With r2SCAN meta-GGA, we obtain for the 3R-AgNiO2(10-11) surface (#166) (a half-occupied layer of Ni termination above O) a vacuum work function of 4.50 eV.

Calculations on the Ag2F7K3(0 0 1) surface (#68) (2 F termination above K3Ag2F3) with r2SCAN meta-GGA yield a vacuum work function of 6.04 eV.

With r2SCAN meta-GGA, we obtain for the rock-salt SeY(1 1 1) surface (a half-occupied layer of Se termination above Y) a vacuum work function of 4.31 eV.

Calculations on the Al8Cu4Np(1 0 1) surface (#139) (Al termination above NpCu2Al2) with r2SCAN meta-GGA yield a vacuum work function of 4.08 eV.

Calculations on the (001) surface of BaY4S6 (Cmcm) (ending in half a plane of BaS over S) with r2SCAN meta-GGA yield a vacuum work function of 2.96 eV.

Calculations on the CuGaHg2Se4(0 0 1) surface (#82) (CuHg termination above 2 Se) with r2SCAN+rVV10 yield a vacuum work function of 5.28 eV.

Calculations on the CSb2Sc4(1 0 1) surface (#139) (a half-occupied layer of Sb termination above Sc) with r2SCAN meta-GGA yield a vacuum work function of 3.57 eV.

Calculations on the As2Ba3P4Sr3(11-20) surface (#189) (a half-occupied layer of Sr termination above 2 Sr) with r2SCAN+rVV10 yield a vacuum work function of 2.06 eV.

Calculations on the ordered HgTe0.5S0.5(1 0 0) surface (#115) (HgS termination above HgTe) with r2SCAN+rVV10 yield a vacuum work function of 5.24 eV.

Calculations on the NiPW(0001) surface (#189) (W3P termination above Ni3P2) with r2SCAN meta-GGA yield a vacuum work function of 4.85 eV.

Calculations on the IrPd3Sn4Sr2(1 0 1) surface (#115) (PdSn termination above PdSn and PdSn) with r2SCAN meta-GGA yield a vacuum work function of 4.52 eV.

With r2SCAN meta-GGA, we obtain for the Au2BaPt3(11-21) surface (#191) (BaPt2Au2 termination above Pt) a vacuum work function of 4.16 eV.

Calculations on the CoGa5Tm(1 0 0) surface (#123) (TmCoGa2 termination above 3 Ga) with r2SCAN meta-GGA yield a vacuum work function of 4.15 eV.

Calculations on the AlGaMn(1 0 0) surface (#131) (GaAl termination above Mn2GaAl) with r2SCAN meta-GGA yield a vacuum work function of 4.55 eV.

Calculations on the (103) surface of YbFe2Ge2 (I4/mmm) (ending in Fe over Ge) with r2SCAN meta-GGA yield a vacuum work function of 4.12 eV.

Calculations on the IrTi2V(0 1 1) surface (#40) (a half-occupied layer of Ti termination above TiVIr) with r2SCAN meta-GGA yield a vacuum work function of 3.78 eV.

Calculations on the Ag2Al5Sr(1 0 0) surface (#71) (Ag2Al5Sr termination above Ag2Al5Sr) with r2SCAN meta-GGA yield a vacuum work function of 4.12 eV.

Calculations on the HfMn2Ta(1 0 1) surface (#123) (a half-occupied layer of Ta termination above Mn) with r2SCAN meta-GGA yield a vacuum work function of 4.12 eV.

With r2SCAN+rVV10, we obtain for the Ba2OSnSr(0 1 1) surface (#74) (Sr termination above O) a vacuum work function of 2.32 eV.

Calculations on the (001) surface of TmCuAs2 (P4/nmm) (ending in half a plane of As over Tm) with r2SCAN meta-GGA yield a vacuum work function of 5.10 eV.

Calculations on the AlPt2SrTi(0 0 1) surface (#119) (Pt termination above TiAl) with r2SCAN meta-GGA yield a vacuum work function of 4.37 eV.

Calculations on the Co5GaMn4(0 0 1) surface (#123) (Co termination above Mn, Co, Mn, Co, Mn, Co and Mn) with r2SCAN meta-GGA yield a vacuum work function of 3.97 eV.

With r2SCAN meta-GGA, we obtain for the ErGe2Ir(1 0 3) surface (#71) (ErGe2 termination above 2 Ge) a vacuum work function of 4.07 eV.

With r2SCAN meta-GGA, we obtain for the B10CoY2(0 1 0) surface (#55) (Y termination above 2 B) a vacuum work function of 2.75 eV.